When CaZrGeO5 (C2/c) is calculated with HSE06, the maximum phonon frequency at Γ (simulation cell) is 869.0 cm⁻¹.
We ran r²SCAN on La2Al2Se3S (Pm) and found that its maximum phonon frequency at Γ (simulation cell) is 353.3 cm⁻¹.
When Ga4PNAs2 (Pm) is calculated with r²SCAN, the maximum phonon frequency at Γ (simulation cell) is 555.4 cm⁻¹ and the mixing enthalpy with respect to Pmc21 Ga2NAs and Pmc21 Ga2PAs is 56.38 meV/atom.
We ran r²SCAN on Ba4SiGeO8 (Pmn21) and found that its maximum phonon frequency at Γ (simulation cell) is 910.9 cm⁻¹.
When Ba2CaSnS4 (P2/m) is calculated with PBEsol, the maximum phonon frequency at Γ (simulation cell) is 234.4 cm⁻¹.
When BeS (R-3m) is calculated with MACE-MPA-0+D3(BJ) (machine-learned potential), the maximum phonon frequency at Γ (simulation cell) is 643.3 cm⁻¹.
When NiPt3Al (Cm) is calculated with PET-OMat-S (machine-learned potential), the maximum phonon frequency at Γ (simulation cell) is 297.5 cm⁻¹ and the mixing enthalpy with respect to I4/m Ni4Al and I4/m Pt4Al is -54.46 meV/atom.
We ran r2SCAN+D3(BJ) on Nb2O5 (P21/m) and found that its maximum phonon frequency at Γ (simulation cell) is 987.7 cm⁻¹.